compound, symmetry, system, method, remark, result
Cu₂CaO₄, No. 53, "cadmium replacing copper, 1 in every 8 substituted", WC, doubtful, computed largest energy gap near the Fermi level 0.425 eV
rutile TiO2, P42/mnm, "Br substituting for O, 12.5% Br", SCAN, -, total magnetization of the cell 0.991 μ_B; largest on-site spin moment 0.389 μ_B
Rh₄LaMg, No. 216, "neutral antisite magnesium on the lanthanum sublattice, 24 atoms per supercell, pure elements as reference", DFT (PBEsol), -, energy of formation 1.30 eV
Au5Ga2Ge2, C2/m, "(110) surface, 10.5 Å film", r2SCAN+SOC, doubtful: it includes the strain energy of another functional's geometry, surface energy σ 0.62 J m-2
rhombohedral GaLaO₃, No. 167, "niobium replacing lanthanum, 1 in every 6 substituted", DFT (PBEsol), -, total magnetization of the cell 1.938 μ_B; largest on-site spin moment 0.976 μ_B
FeLaF₆, No. 225, "(001) slab, thickness t = 12.8 Å", DFT (PBEsol), -, largest on-site spin moment 4.054 μ_B
Ag₄TeSe₅, No. 87, "bismuth replacing selenium (next to 5 Ag and 1 Te), 1 in every 15 substituted", hybrid DFT (HSE06), doubtful: it includes the strain energy of another functional's geometry, substitutional energy 0.01 eV
MnRhTe, F-43m, -, hybrid DFT (HSE06), -, computed bandgap 0.00 eV
B3Si, Imma, "Ge substituting for B (site 4 of 4), 1 in 24", DFT (LDA), doubtful: it includes the strain energy of another functional's geometry, substitutional energy 3.07 eV
ZnHg₂Mg₂S₅, No. 8, -, DFT (r2SCAN), -, cell parameter a 13.35 angstrom; b 4.028 angstrom; lattice parameter c 9.894 angstrom
TaTiSb, No. 139, "(100) slab, thickness t = 4.0 Å", hybrid DFT (HSE06), doubtful: it includes the strain energy of another functional's geometry, surface energy σ 1.81 J m-2
Cd2Zn4S3Se3, Pmm2, "neutral Cd vacancy (next to 2 S and 2 Se), 24-atom cell, from the pure elements", r2SCAN+SOC, doubtful: it includes the strain energy of another functional's geometry, energy of formation 3.91 eV
NiRuScSi₂, No. 119, "(100) slab, thickness t = 7.7 Å", hybrid DFT (HSE06), -, average DOS within approximately ±0.2 eV of the Fermi level 0.421 states/eV per atom
CaPS₃, -, sheet, r2SCAN-L, -, ionization potential 6.94 eV
Cd₂P₃I, No. 15, "bromine replacing iodine, 1 in every 6 substituted", DFT (PBEsol), -, substitutional energy -0.34 eV
GaZn₈Mg₃, No. 8, -, DFT (PBEsol), -, average DOS within approximately ±0.4 eV of the Fermi level 0.282 states/eV per atom
IrN₂, No. 14, "oxygen replacing nitrogen (site 2 of 2), 1 in every 24 substituted", hybrid DFT (HSE06), -, computed largest energy gap near the Fermi level 0.862 eV; computed HOMO-LUMO energy gap ΔEHL 0.000 eV
SnPdSe₄, No. 14, -, MS-B86bl, -, computed bandgap 0.00 eV
Pt₂Hf₃Sc, No. 26, -, DFT (PBEsol), -, formation energy from the elements -0.83 eV per atom
SnAg₂BaS₃Se, No. 1, "copper replacing silver (site 2 of 2), 1 in every 8 substituted", DFT (r2SCAN), -, substitutional energy 0.03 eV
Ga₂In₃As₂Sb₃, No. 119, -, SOGGA, doubtful: it includes the strain energy of another functional's geometry, formation energy from the elements -0.07 eV per atom
TiCl₂, No. 42, "niobium replacing titanium, 1 in every 12 substituted", HSE06+D3(BJ), doubtful: it includes the strain energy of another functional's geometry, substitutional energy 2.23 eV
Ni₂YSrGe₄, No. 5, "lanthanum replacing strontium, 1 in every 4 substituted", optPBE-vdW, -, average DOS within approximately ±0.4 eV of the Fermi level 0.432 states/eV per atom
AgAu₆Mg, No. 187, "neutral vacancy on the gold sublattice (site 2 of 2), 24 atoms per supercell, pure elements as reference", DFT (PBEsol), doubtful, energy of formation 0.75 eV